Task: estimate the DFT-r2SCAN result for tetragonal HfO$_{2}$:Ti (P42/nmc, Ti at 6.25% of cations) (stress-free, one quasi-random Hf30Ti2O64 cell) (remark: not checked against measurements; the tetragonal cell is distorted, and is tetragonal only on average).
Answer: calculated band gap (counting any defect levels) 3.86 eV

Task: estimate the LC-ωPBE-D3(BJ)/SMD//B3LYP-D4 result for the breaking of the Si-N bond by HF$_{2}$⁻(aq) in SiN_x modeled as the cluster Si(OH)$_{3}$-N(SiH$_{3}$)$_{2}$ (3 further explicit waters, etchant at 1 mol/L, an alternative to the lowest path found, associative path) (remark: this method missed its lab check; ωB97M-V's Si-N barriers are far below those from measured etch rates).
Answer: Gibbs energy barrier at 25 °C (largest rise from the reactants or any minimum reached first) 78.0 kJ/mol

Task: estimate the LDA on r2SCAN+rVV10 geometries result for a free-standing (001) film of 8 cation layers cut from tetragonal (P42/nmc) ZrO2 (indexed on a 3.6 × 3.6 × 5.2 Å cell, in-plane lattice relaxed, with areas as cut, bare) (remark: not checked against measurements; the film left that phase as it relaxed, and what it became depends on the search).
Answer: excess energy per surface area (mean of both faces, relative to the crystal) 1.276 J/m², energy relative to the bulk monoclinic (P21/c) phase 312.1 meV per cation and magnitude of the difference between its faces' vacuum levels 0.00 eV

Q: What does r2SCAN+rVV10 give for one Cl2 molecule in densified a-SiO$_{2}$ (at one cell's lowest site, centred 2.53 Å from the nearest atom of the undisturbed glass, closest contact Cl to O 2.89 Å, at rest) (remark: the glass is a bond-switching model; for the intact gas, which may also react with the glass)?
A: The harmonic wavenumber of the guest with the glass held still (highest mode) is 560 cm-1, the harmonic wavenumber of the guest with the glass held still (2nd highest mode) is 160 cm-1, the harmonic wavenumber of the guest with the glass held still (3rd highest mode) is 130 cm-1, the harmonic wavenumber of the guest with the glass held still (4th highest mode) is 110 cm-1, the harmonic wavenumber of the guest with the glass held still (5th highest mode) is 90 cm-1 and the harmonic wavenumber of the guest with the glass held still (6th highest mode) is 80 cm-1.